Computed values

Task: estimate the r2SCAN result for tetragonal ZrFe2SiP (No. 107).
Answer: mean Bader charge (Zr) 1.73 e, mean Bader charge (Fe) -0.29 e, mean Bader charge (Si) 0.07 e and mean Bader charge (P) -1.22 e

Q: What does r2SCAN give for trigonal TiNi (No. 147)?
A: The mean Bader charge (Ti) is 1.29 e and the mean Bader charge (Ni) is -1.29 e.

Q: What does r2SCAN give for monoclinic Ba3Au4Ga2 (No. 12)?
A: The mean Bader charge (Ba) is 1.31 e, the mean Bader charge (Au) is -0.97 e and the mean Bader charge (Ga) is -0.01 e.

Task: estimate the r2SCAN result for rhombohedral ordered CaSn0.75Ge0.25N2 (No. 166).
Answer: mean Bader charge (Ca) 1.46 e, mean Bader charge (Sn) 2.06 e, mean Bader charge (Ge) 1.85 e and mean Bader charge (N) -1.73 e

Q: What does r2SCAN give for leonardsenite (MgAlF5·2H2O)?
A: The mean Bader charge (Mg) is 1.80 e, the mean Bader charge (Al) is 2.65 e, the mean Bader charge (O) is -1.28 e, the mean Bader charge (H) is 0.64 e and the mean Bader charge (F) is -0.89 e.

Task: estimate the r2SCAN result for orthorhombic CaBi2Ta2O9 (No. 36).
Answer: mean Bader charge (Ca) 1.61 e, mean Bader charge (Bi) 1.99 e, mean Bader charge (Ta) 3.01 e and mean Bader charge (O) -1.29 e

Q: What does r2SCAN give for Mg6Pd5Au (Cmmm)?
A: The mean Bader charge (Mg) is 1.59 e, the mean Bader charge (Pd) is -1.56 e and the mean Bader charge (Au) is -1.75 e.

Q: What does r2SCAN give for trigonal CsRh(SeO4)2 (No. 147)?
A: The mean Bader charge (Cs) is 0.92 e, the mean Bader charge (Rh) is 1.55 e, the mean Bader charge (Se) is 2.91 e and the mean Bader charge (O) is -1.04 e.

Q: What does r2SCAN give for rhombohedral Y8CP3S4 (No. 166)?
A: The mean Bader charge (Y) is 1.82 e, the mean Bader charge (C) is -2.34 e, the mean Bader charge (P) is -1.99 e and the mean Bader charge (S) is -1.56 e.

Q: What does r2SCAN give for monoclinic LiSbS2 (No. 15)?
A: The mean Bader charge (Li) is 0.91 e, the mean Bader charge (Sb) is 1.27 e and the mean Bader charge (S) is -1.09 e.

Task: estimate the r2SCAN result for monoclinic Ca3MoO6 (No. 14).
Answer: mean Bader charge (Ca) 1.59 e, mean Bader charge (Mo) 2.89 e and mean Bader charge (O) -1.28 e

Q: What does r2SCAN+U give for trigonal BiCoRhO6 (No. 149)?
A: The mean Bader charge (Bi) is 2.31 e, the mean Bader charge (Co) is 1.57 e, the mean Bader charge (Rh) is 1.79 e and the mean Bader charge (O) is -0.94 e.

Task: estimate the r2SCAN result for La3BC2Br2 (Pnma).
Answer: mean Bader charge (La) 1.64 e, mean Bader charge (B) 1.20 e, mean Bader charge (C) -2.27 e and mean Bader charge (Br) -0.79 e

Q: What does r2SCAN+rVV10 give for orthorhombic La5SbSe4 (No. 71)?
A: The mean Bader charge (La) is 1.55 e, the mean Bader charge (Sb) is -1.70 e and the mean Bader charge (Se) is -1.52 e.

Q: What does r2SCAN give for monoclinic Nb2RhIrGe2 (No. 6)?
A: The mean Bader charge (Nb) is 1.45 e, the mean Bader charge (Rh) is -1.20 e, the mean Bader charge (Ir) is -1.52 e and the mean Bader charge (Ge) is -0.10 e.

Q: What does r2SCAN+rVV10 give for monoclinic Rb6AtCl5 (No. 12)?
A: The mean Bader charge (Rb) is 0.84 e, the mean Bader charge (At) is -0.77 e and the mean Bader charge (Cl) is -0.86 e.